DFT results

## cubic Ba3AlO in Pm-3m, cubic, on the lattice of Ba3InO
r²SCAN results
mean nearest-neighbour distance: 2.978 Å
Al-site bond length averaged over the 12 nearest neighbours: 3.890 Å

## orthorhombic NiGe in Pnma, -1% biaxial strain in the (001) plane
MACE-MPA-0 (machine-learned potential) results
ΔE vs. the undeformed cell: 1.547 meV per atom
mean in-plane normal stress in the tension-positive convention: -1.825 GPa

## triclinic ordered KTa0.5Nb2.5O8 in P1, triclinic
PBEsol results
remark: doubtful: the cell isn't fully relaxed
cell volume per atom: 13.1 Å^3/atom

## CsRbCa2AsSb in P4mm
r²SCAN results
remark: doubtful
direction-averaged hole mass mh (harmonic mean): 3.555 m0

## tetragonal Ca2HgP2 in I4/mmm, tetragonal
PBEsol results
remark: without LO-TO splitting
top zone-centre optical mode: 352 cm-1

## cubic Co2AlSi in Fm-3m, cubic, +0.8% biaxial strain in the (110) plane
HSE06 results
net magnetization: 0.36 Bohr magnetons per atom

## tetragonal RuSi in P4/nmm, tetragonal
MS2 results
cell volume per atom: 13.1 Å^3/atom

## ZnAlAsO in Pca21
AK13 results
direction-averaged hole mass mh (harmonic mean): 0.833 m0

## In3AlPNSb2 in Pm
PBEsol results
incompressibility: 61 GPa

## In3Al2AsSb4 in R3m
r²SCAN results
remark: without LO-TO splitting
top zone-centre optical mode: 351 cm-1

## orthorhombic ordered In0.25Al0.75P0.5As0.5 in Amm2, orthorhombic, +3.6% uniaxial strain along [100]
PET-OMat-S (machine-learned potential) results
Tr(κL)/3 at 300 K: 22.05 W/m-K
κl,avg (300 K, no isotope scattering): 22.08 W/m-K

## cubic V6GeAs in Pm-3, cubic
PBEsol results
cell volume per atom: 12.9 Å^3/atom